Simulation summary

Q: What does DFT (LDA) give for Pb_Ga (site 1 of 2) in ε-gallium(II) telluride (1/16 substitution) (remark: doubtful: the moment doesn't fit the electron count, so bands are partly filled on this k-mesh)?
A: The net spin magnetisation per cell is 0.681 μ_B and the largest local spin magnetic moment μ_spin is 0.079 μ_B.

Task: estimate the DFT-PBEsol result for neutral Vac_Al in GaAlP2 (Pmn21, no. 31) (cell size N_atoms = 32) (remark: doubtful: the moment doesn't fit the electron count, so bands are partly filled on this k-mesh).
Answer: net spin magnetisation per cell 1.85 μ_B and largest local spin magnetic moment μ_spin 0.143 μ_B

Task: estimate the DFT-PBEsol result for neutral Vac_Ge in SnGeO4 (P-421m, no. 113) (cell size N_atoms = 24).
Answer: net spin magnetisation per cell 3.965 μ_B and largest local spin magnetic moment μ_spin 0.542 μ_B

Task: estimate the DFT (r2SCAN) result for Ta_W in scheelite strontium tungstate (1/4 substitution).
Answer: net spin magnetisation per cell 1 μ_B and largest local spin magnetic moment μ_spin 0.204 μ_B

Task: estimate the DFT (r2SCAN) result for a neutral Al vacancy in Sc2AlN3 (P-3m1) (48-atom cell) (remark: doubtful: the moment doesn't fit the electron count, so bands are partly filled on this k-mesh).
Answer: net spin magnetisation per cell 2.687 μ_B and largest local spin magnetic moment μ_spin 0.274 μ_B

Q: What does mBJ give for Sb substituting for Si in SiH (P-3m1) (1 in 18) (remark: doubtful)?
A: The net spin magnetisation per cell is 0.500 μ_B and the largest local spin magnetic moment μ_spin is 0.029 μ_B.

Task: estimate the DFT-PBE result for a neutral Zn vacancy (site 5 of 6) in Zn6SSe3Te2 (P3m1) (36-atom cell) (remark: doubtful: the moment doesn't fit the electron count, so bands are partly filled on this k-mesh).
Answer: net spin magnetisation per cell 0.691 μ_B and largest local spin magnetic moment μ_spin 0.104 μ_B

Q: What does DFT-PBEsol give for Mn_Mg in Mg2VBr6 (P-31m, no. 162) (1/6 substitution)?
A: The net spin magnetisation per cell is 14 μ_B and the largest local spin magnetic moment μ_spin is 4.360 μ_B.